DFT results

Calculations on a Ge atom occupying a C lattice site (site 4 of 8) in trigonal Ta4MoSi3C8 (space group No. 156) (1 in 24) with HSE06 yield a mean density of states in a window of roughly ±0.4 eV centred on E_F of 0.286 states/eV per atom.
With SOGGA, we obtain for the (100) surface of tetragonal Mn-Ga-Al compound MnGaAl2 (space group No. 139) (3.7 Å film) a total magnetic moment per atom of 0.30 μB per atom.
Calculations on a freestanding sheet of monoclinic WSSe (space group No. 6) (1 layer) with HSE06+D3(BJ) yield an electron effective mass m* of 0.31 mₑ.
Calculations on the (001) surface of orthorhombic Au-Ag-Ga compound Au5Ag6Ga (space group No. 71) (6.0 Å film) with r2SCAN+SOC (remark: doubtful: it includes the strain energy of another functional's geometry) yield a surface energy of 1.07 J/m2.